Simulation summary

## Zr3TiN4 (No. 139), O at the N position (next to 1 Ti and 5 Zr), 1/16 substitution
HSE06 results
substitutional energy: -1.4 eV